First-principles data

half-Heusler RhHfAs; r2SCAN0; computed band gap Eg 1.98 eV